## HfZrO4 in Pc, vacancy of O, on the O site with 2 Hf + 1 Zr neighbours at a mean 2.11 Å, net spin 0 μB at charge +2 and 1 μB at charge +1
r2SCAN + one-dimensional multiphonon theory with HSE06 coupling results
remark: from an extrapolated curve; near or past the s-wave limit, so it only shows fast capture; such values missed their lab check badly, and real capture can be far faster
electron capture cross-section σ_n at 300 K via direct multiphonon emission, defect charge q = +2 before capture: 7.9e-14 cm²